DFT results

Calculations on Bi on Si's site next to Pt on Si's site in diamond cubic Si [Fd-3m] (net spin 1 μB at charge 0 and 0 μB at charge -1, in a metastable form at charge -1) with HSE06 (remark: the spin is unsure; such energies were too low in their lab check) yield a vertical emission energy if radiative (electron capture at charge 0) of 0.19 eV, a vertical photoionization energy (electron release from charge -1) of 0.34 eV, a vertical emission energy if radiative (hole capture at charge -1) of 0.80 eV and a vertical photoionization energy (hole release from charge 0) of 0.95 eV.
With r²SCAN ΔSCF on r²SCAN+rVV10 geometries, we obtain for an O atom (bonded to C and Ga; accepting 2 H bonds from O) of intact adsorbed GaMe2(OiPr) on α-cristobalite SiO2(101) with 4.9 single silanols per nm² (coverage 0.61 per nm²) (remark: not checked against measurements) a core-level O 1s binding-energy shift (relative to O bonded to C and Ga in gaseous GaMe2(OiPr)) of 0.37 eV, an initial-state part of the O 1s shift (relative to O bonded to C and Ga in gaseous GaMe2(OiPr)) of 1.09 eV and a final-state (screening) part of the O 1s shift (relative to O bonded to C and Ga in gaseous GaMe2(OiPr)) of -0.72 eV.